DFT results

GaSbO₄ (P2/c, monoclinic)
functional: DFT-PBEsol
formation energy: -1.71 eV per atom

BiY₂N₂ (I4/mmm, tetragonal)
functional: rMS-RPBEl
formation energy: -0.71 eV per atom

C₁₈H₁₀Cl₂N₂ (P2₁/c, monoclinic)
functional: r²SCAN+D3(BJ)
formation energy: -0.08 eV per atom

InC4O2F2 (P-1)
functional: r²SCAN+rVV10
remark: doubtful: it includes the strain energy of another functional's geometry
formation energy: -0.87 eV per atom

ReTa₂S₂Se₄ (P3m1, trigonal)
functional: vdW-DF2
formation energy: -0.58 eV per atom

ZnMg2S3 (P3m1)
functional: DFT (LDA)
formation energy: -1.30 eV per atom

Al₂GaNi₄Y (R-3m, rhombohedral)
functional: DFT-r2SCAN
formation energy: -0.52 eV per atom

Pt₂NbSSe₅ (P3m1, trigonal)
functional: rev-vdW-DF2
formation energy: -0.52 eV per atom